Task: estimate the DFT (PBEsol) result for the (11-20) facet of InZnAsTe (R3m) (4.3 Å slab).
Answer: surface formation energy 0.37 J/m²

Q: What does HISS give for the (001) facet of In6Ni4La (I-42m) (4.7 Å slab) (remark: doubtful: it includes the strain energy of another functional's geometry)?
A: The surface formation energy is 1.24 J/m².

Task: estimate the DFT (PBEsol) result for the (010) facet of Al2BAs3 (Imm2) (5.7 Å slab).
Answer: surface formation energy 1.10 J/m²

Task: estimate the DFT (PBEsol) result for the (001) facet of Rh8Nb (I4/mmm) (7.6 Å slab).
Answer: surface formation energy 2.90 J/m²

Task: estimate the DFT (PBEsol) result for the (110) facet of BiCa2F (P2_1/c) (10.6 Å slab).
Answer: surface formation energy 0.64 J/m²

Task: estimate the DFT (r2SCAN) result for the (110) facet of Ti3NSe (Cmcm) (9.2 Å slab).
Answer: surface formation energy 1.67 J/m²

Task: estimate the DFT (PBEsol) result for the (101) facet of ordered Ba2.5Ca0.5Mg2 (P4/mmm) (8.4 Å slab).
Answer: surface formation energy 0.52 J/m²

Task: estimate the DFT (PBEsol) result for the (11-20) facet of ZnCaOS (P6_3mc) (5.6 Å slab).
Answer: surface formation energy 0.83 J/m²

Q: What does vdW-DF2 give for the (100) facet of NbYSi (I4/mmm) (3.9 Å slab) (remark: doubtful: it includes the strain energy of another functional's geometry)?
A: The surface formation energy is 1.54 J/m².

Task: estimate the DFT-LDA result for the (010) facet of NbScO4 (C2/c) (10.5 Å slab) (remark: doubtful: it includes the strain energy of another functional's geometry).
Answer: surface formation energy 1.34 J/m²

Q: What does MEAM (force field) give for the (10-11) facet of PdCo4 (R-3m) (6.6 Å slab)?
A: The surface formation energy is 2.07 J/m².

Task: estimate the hybrid DFT (HSE06) result for the (10-10) facet of NiTiSi (P-62m) (10.5 Å slab) (remark: doubtful: it includes the strain energy of another functional's geometry).
Answer: surface formation energy 2.76 J/m²